fluorine-passivated α-Al2O3(0001) with 10.2 fluorine atoms per nm², reaction Al(hfac)2* + F* + Hhfac(g) → Al(hfac)3* + HF(g) at a top Al atom (originally bonded to 3 F and 3 O), reconstructed surface, 1.37 nm² cell; HSE06-D3(BJ)//r2SCAN+rVV10 (remark: not checked against measurements; a state may be metastable; crowded by its periodic images; the starting site has a lower form; the surface has many rebuilt forms, and lower ones may exist); ΔE_uptake of the ligand 0.85 eV
a-HfO2 surface, F surface density 6.7 nm⁻², reaction Hf(acac)3* + F* + Hacac(g) → Hf(acac)4* + HF(g) at a top Hf atom (originally bonded to 5 F and 1 O), in-plane supercell area: 1.19 nm2; ωB97M-V//r2SCAN+rVV10 (remark: not checked against measurements; a state may be metastable; crowded by its periodic images; one patch of a glass that a learned potential made; the surface is metastable, as it has a lower form); ΔE_uptake of the ligand 0.05 eV
surface site with coordination number 5 on α-AlF3(01-12), reaction AlCl* + F* + SiCl4(g) → AlCl2* + SiFCl3(g) at a top Al atom (originally bonded to 5 F), in-plane supercell area: 1.92 nm2; RPBE//r2SCAN+rVV10 (remark: not checked against measurements; a state may be metastable); ΔE_uptake of the ligand 0.28 eV